Simulation summary

Crystal; Space group; System; Theory; Remark; Result; experiment
C12H36Cl12O6S6Tc3; P-1; at 3 GPa; HSE06; -; largest spin moment on one atom 2.267 μB; -
C12H11Cl3CoN6; P-1; -; HSE06+D3(BJ); -; largest spin moment on one atom 2.632 μB; -
CaFeOTe; P21/m; biaxial ε_∥ = -2%, (001) plane; PBEsol+SOC; -; "largest spin moment on one atom 3.167 μB; largest orbital moment on one atom, in size 0.086 μB"; -
CoPtBr6 (cobalt platinum bromide); C2/m; spins antiparallel between neighbouring (110) planes; HSE06; -; largest spin moment on one atom 2.667 μB; -
Mn2Cl2BrI; Cm; 120° spin spiral; GGA-PBEsol; -; "largest spin moment on one atom 4.508 μB; energy relative to the parallel start -19.17 meV per Mn atom"; -
SnMnO4 (tin manganese oxide); P21/c; -; LMBJ; -; largest spin moment on one atom 2.548 μB; -
Pb2FeNbO6 (lead iron niobium oxide); Fm-3m; +1.6% axial strain in the [110] direction; r²SCAN; not the ground state; "largest spin moment on one atom 4.137 μB; energy relative to the unstrained cell 2.036 meV/atom; uniaxial stress, positive in tension 3.344 GPa"; unstrained PbFe0.5Nb0.5O3 (alloy, rhombohedral perovskite, R3): ordered moment = 2.55 μB (polycrystal, for Fe, 4.2 K, neutron diffraction)
intermetallic FeSnAl; I4mm; -; HSE06; -; largest spin moment on one atom 1.787 μB; -
Zn3InFeO6 (zinc indium iron oxide); R3m; -; r²SCAN; -; largest spin moment on one atom 4.118 μB; -
Cu2MnSiS3Se; Cm; P = 7.5 GPa; optPBE-vdW; -; largest spin moment on one atom 4.072 μB; -
Sr2CuCrO3S; Pmmn; moments aligned in the same direction; TASK; -; largest spin moment on one atom 2.949 μB; -
ZrVO4 (zirconium vanadium oxide); P2/c; spins antiparallel between neighbouring (001) planes; r²SCAN; -; "largest spin moment on one atom 0.959 μB; energy relative to the ferromagnetic start 0.51 meV per V atom"; -
Mn2CuGe (manganese copper germanide); P4/mmm; uudd state; LDA; -; "largest spin moment on one atom 2.368 μB; energy relative to the parallel start 62.06 meV per Mn atom"; -
Pb4TiRuO8; Cmmm; -; HSE06; -; largest spin moment on one atom 1.500 μB; -
Hf2VS4Se2; Cm; -; HSE06+D3(BJ); -; largest spin moment on one atom 1.164 μB; -
CuSiO3; Pmma; biaxial ε_∥ = -0.8%, (001) plane; AM05+SOC; not the ground state; "largest spin moment on one atom 0.625 μB; largest orbital moment on one atom, in size 0.067 μB"; -
NiOF3; C2/m; -0.8% uniaxial strain along [010]; rVV10; -; "largest spin moment on one atom 1.894 μB; energy relative to the unstrained cell 0.254 meV/atom; uniaxial stress, positive in tension -0.796 GPa"; -
MnSnS4 (manganese tin sulfide); P2/m; spins antiparallel between neighbouring (001) planes; HSE06; -; largest spin moment on one atom 3.570 μB; -
Y6IrO12 (yttrium iridium oxide); R-3; +4.5% axial strain in the [0001] direction; r²SCANh; -; largest spin moment on one atom 1.738 μB; -
C14H10Cl4FeO2S7; P-1; -; r²SCAN+D3(BJ)+SOC; -; "largest spin moment on one atom 3.893 μB; largest orbital moment on one atom, in size 0.025 μB"; -
CuFeCoSnGe; Pmma; uudd state; GGA-PBEsol; -; "largest spin moment on one atom 1.247 μB; density of states within about 0.4 eV of the Fermi level 0.739 states/eV per atom"; -
Ba4NiNbO8 (barium nickel niobium oxide); Cmmm; -; HSE06; -; largest spin moment on one atom 1.094 μB; -
SrVF6 (strontium vanadium fluoride); R-3m; -; v2-sregTM; -; largest spin moment on one atom 0.929 μB; -
CoBi2CrO6 (cobalt bismuth chromium oxide); P-1; -; PBE+U; -; largest spin moment on one atom 3.040 μB; -